First-principles data

| Crystal | Space group | Case | Functional | Remark | Substitutional energy [eV] |
|---|---|---|---|---|---|
| rhombohedral aluminium carbide | - | point defect W_Al (4-fold site), 1 in every 28 substituted | r2SCAN+D3(BJ) | - | 4.19 |
| hexagonal intermetallic Au₂Ag₇ | P6̄2m | point defect Pt_Ag (11-fold site), 1 in every 21 substituted | r2SCAN+SOC | doubtful: it includes the strain energy of another functional's geometry | -0.04 |